DFT results

Compound  Space group  Case  Functional  Result
hexagonal Mg4IrAgGe2  P-6m2  -  LDA  density of states within about 0.2 eV of the Fermi level 0.242 states/eV per atom
monoclinic Rb3La3S3Te2Se  Cm  -  PBEsol  lowest optical phonon at the zone centre (negative if imaginary) 54.85 cm⁻¹; mean electronic relative permittivity 5.531; long-wavelength refractive index (mean over directions) 2.352
tetragonal BeZn3Te4  I-42m  -  DD-r2SCANH+SOC  computed band gap 2.71 eV
orthorhombic V5Ga  Cmmm  -  PET-OMat-S (machine-learned potential)  shear modulus (Hill average) 57.51 GPa; Young's modulus (Hill average) 154.6 GPa; Poisson's ratio (Hill average) 0.344; longitudinal speed of sound in a polycrystal 6.064 km/s; transverse speed of sound in a polycrystal 2.955 km/s; elastic Debye temperature 413.8 K
trigonal ordered Sc0.5In0.5N  P3m1  uniaxial strain ∥ [1-100]: -4.5%  PBEsol on HSE06 bands + spin-orbit coupling  electron mobility at 300 K (mean over directions) 730.2 cm²/(V s); electron mobility at 300 K (along the stress) 874.1 cm²/(V s); electron mobility at 300 K (across the stress, on average) 658.3 cm²/(V s); hole mobility at 300 K (mean over directions) 40.22 cm²/(V s); hole mobility at 300 K (along the stress) 84.88 cm²/(V s); hole mobility at 300 K (across the stress, on average) 17.90 cm²/(V s)
trigonal Ag3CeBi2  P-3m1  -  HSE06  computed band gap 0.00 eV
orthorhombic Cs2SrI3Cl  Immm  -  r2SCAN  volume 50.8 Å³ per atom
CoMg  Pm-3m  -  LDA  formation energy 0.23 eV per atom